{"formula": "orthorhombic ruthenium diboride", "case": "neutral Bᵢ defect, ruthenium-rich, 24 atoms/cell", "xc": "r²SCAN", "E_f [eV]": 3.60}
{"formula": "LiAgTa₂O₆", "sg": "No. 146", "case": "neutral Vac_{Ta} defect (site 2 of 2), 40-atom cell, μ_i = μ_i(pure element)", "xc": "SevenNet-0 (machine-learned potential)", "E_f [eV]": 12.50}
{"formula": "Al3In", "sg": "I4/mmm", "case": "neutral In-on-Al antisite (site 1 of 2), 36-atom cell, In-rich", "xc": "r²SCAN", "remark": "doubtful: it includes the strain energy of another functional's geometry", "E_f [eV]": 0.27}
{"formula": "cubic CsO₄Cl", "case": "neutral Vac_{O} defect, 24-atom cell, μ_i = μ_i(pure element)", "xc": "GGA-PBE", "E_f [eV]": 0.26}
{"formula": "Ge₅SiN₈", "sg": "No. 82", "case": "neutral Vac_{N} defect (next to 3 Ge), 28-atom cell, μ_i = μ_i(pure element)", "xc": "GGA-PBEsol", "remark": "doubtful", "E_f [eV]": 2.48}
{"formula": "GeCr₂SiTe₆", "sg": "No. 146", "case": "neutral Vac_{Cr} defect (site 2 of 2), 30-atom cell, μ_i = μ_i(pure element)", "xc": "rVV10", "E_f [eV]": 1.82}
{"formula": "Cd₅HgS₆", "sg": "No. 8", "case": "neutral Vac_{Cd} defect (site 1 of 5), 24-atom cell, μ_i = μ_i(pure element)", "xc": "PET-OMat-S+D3(BJ) (machine-learned potential)", "E_f [eV]": 3.89}
{"formula": "Fe₄CoPdNi₂", "sg": "No. 38", "case": "neutral Fe_{Pd} defect, 32-atom cell, μ_i = μ_i(pure element)", "xc": "r²SCAN", "remark": "doubtful: it includes the strain energy of another functional's geometry", "E_f [eV]": 0.02}